First-principles data

DFT-r2SCAN gives O<sub>i</sub><sup>0</sup> in Sr<sub>3</sub>NbFe<sub>2</sub>O<sub>9</sub> (P-3m1) (supercell of 45 atoms) a maximum displacement of a host atom from its unrelaxed position of 0.477 angstrom.
DFT-r2SCAN gives Rb<sub>2</sub>KTeH (P4/mmm) a calculated max. energy gap near E<sub>F</sub> of 2.889 eV and a calculated energy separation between the highest filled and lowest empty states of 2.889 eV.
DFT-HSE06 gives GdPt<sub>2</sub>Si<sub>2</sub> (P4/nmm) a DOS within ~0.2 eV of E<sub>F</sub> of 0.375 states/eV per atom, a spin polarisation of the electronic states near the Fermi level of 2.57 % and a maximum spin magnetic moment on a single atom of 7.130 μ_B.
PET-OMat-S (machine-learned potential) gives Va<sub>Te</sub><sup>0</sup> (site 5 of 5) in Pb<sub>4</sub>Sn<sub>3</sub>Se<sub>2</sub>Te<sub>5</sub> (Cm) (supercell size: 42 atoms, reference: pure elements) a formation enthalpy of 1.88 eV.